First-principles data

| Formula | Space group | System | Method | Remark | Result |
|---|---|---|---|---|---|
| BiSrO₃ | R3 | - | r2SCAN | - | effective hole mass mh* along the direction of largest mass 32.37 m₀; separation ΔE between the top valence band and the next lower band at the hole band edge 1.11 eV; minimum energy spacing between the highest and second-highest valence bands near the band edge 0.99 eV; abs(Ev↑ − Ev↓) 0.00 eV |
| Ni₂Fe₃ | P4/mmm | - | r²SCAN+rVV10, for the best-conducting or the mean polarisation | above a zero of ε1 at 1.28 eV that is too damped to count | first plasmon energy Ep (best-conducting or mean polarisation) 12.13 eV |
| stannite-type SnMgCu₂Se₄ | - | wavelength: 248 | HSE06 with independent particles | - | linear absorption coefficient at a wavelength of 248 nm from HSE06 hybrid-functional bands 69.52 per μm; electronic contribution to the relative permittivity from HSE06 bands at the independent-particle level 6.86 |
| ZnHg₂Te₂S | Cmc2₁ | - | HSE06 | - | calculated Eg 0.79 eV |
| Mn₃As₂O₈ | I4̄ | temperature: 300 | HSE06 | - | four-phonon scattering fraction for heat-carrying phonons at room temperature (BTE, HSE06) 17.7 %; phonon mean free path at which the normalized cumulative κL reaches 0.5 (BTE with HSE06, T = 300 K) 10.2 nm |
| PtZrLa | P4/nmm | - | r²SCAN+D4 | - | magnetization M 0.00 μB/atom |
| InTi4N3 | P63/mmc | (10-11) surface | r2SCAN | - | surface energy γ 1.88 J m-2 |
| AlCuSeS | I2₁2₁2₁ | - | BSE on r²SCAN | - | sulfur K-edge XANES linear dichroic signal 0.07 Mb; E_CBM − E_peak for the first S K-edge XANES peak (BSE) -0.7 eV |
| AlZn₂AgSe₄ | I4̄ | - | HSE06 | - | calculated min. direct gap 2.05 eV; calculated E_gap with SO coupling 1.95 eV; D_calc 5.04 g/cm^3; energy relative to competing phases 20 meV atom⁻¹ |
| CrK₂O₄ | Pnma | (001) slab, ISPIN = 1 | r2SCAN | - | surface energy γ 0.26 J m-2 |
| mullite-type Ga₄Bi₂O₉ | - | - | r²SCANh | - | high-frequency dielectric constant ε∞ 4.09; lowest zone-centre optical mode frequency -20 cm⁻¹; wavenumber of the highest vibrational mode at the Brillouin zone center with TO–LO splitting 892 cm⁻¹ |
| Zn₂GeO₄ | Pnma | - | Boltzmann equation in r²SCAN | - | r2SCAN BTE coherent share of κ_lat at room temperature 2.15 %; κL,max/κL,min (r2SCAN, 300 K) 1.49; minimum over directions of the r2SCAN lattice thermal conductivity (LTC) at room temperature 7.93 W m⁻¹ K⁻¹; mean relative phonon linewidth at room temperature (r2SCAN) 1.3 %; orientation-averaged phonon thermal conductivity at room temperature from r²SCAN Boltzmann transport calculations 10.08 W m⁻¹ K⁻¹ |